First-principles data

PBEsol+D3(BJ) gives Rb5SrK2Zn4Ge4 (space group #1) (middle impurity pair) a calculated energy gap between occupied and unoccupied states of 0.000 eV.